Within r2SCAN+rVV10, the reaction O-H* + Ti(OEt)4 → O-Ti(OEt)3* + EtOH (first ligand exchange) on hydroxylated anatase TiO2(001), with 4.7 terminal OH per nm² (1.28 nm² cell) (remark: this method missed its lab check on barriers; no saddle was found; the barrier from the intact adsorbed state is unknown; the path is probably at a poor site) is found to have an activation barrier relative to the start of the reaction pathway of 0.00 eV.